Relaxed structures from a DFT study of the gas-phase ligand exchange Ga(C2H5)(CH3)2 + Al(CH3)3 → Ga(CH3)3 + Al(C2H5)(CH3)2

They can include metastable forms and fragments. Learned potentials proposed many of the starting structures.

The reactants' complex (1 Al, 7 C, 1 Ga and 20 H atoms, singlet), relaxed in ωB97X-D3(BJ):
29
pbc="F F F"
Ga -0.064 0.779 -0.852
C 1.728 1.537 -0.488
H 1.801 2.501 -1.02
H 1.802 1.779 0.585
C 2.893 0.628 -0.897
H 3.875 1.096 -0.715
H 2.855 0.369 -1.969
H 2.879 -0.322 -0.336
C 0.049 -1.394 -0.876
H -0.813 -1.783 -1.437
H 0.448 -2.223 -0.261
H 0.869 -1.23 -1.594
C -1.207 1.178 -2.402
H -2.153 0.617 -2.354
H -1.451 2.251 -2.449
H -0.704 0.912 -3.346
Al -0.66 -0.808 1.047
C -1.356 1.197 0.852
H -1.003 2.233 0.709
H -2.406 1.154 0.531
H -1.341 1.103 1.956
C 0.821 -0.872 2.326
H 1.206 -1.899 2.449
H 0.511 -0.529 3.329
H 1.672 -0.243 2.018
C -2.304 -1.843 1.262
H -2.829 -1.585 2.198
H -3.013 -1.674 0.434
H -2.101 -2.927 1.301
